gallium bismuth arsenide (Ga₈BiAs₇) (F4̄3m), H at an interstitial site (Hᵢ) by the study of a defect (r2SCAN, against HSE06's band edges) => defect formation enthalpy at mid-gap EF under the growth conditions most favourable to the defect 1.94 eV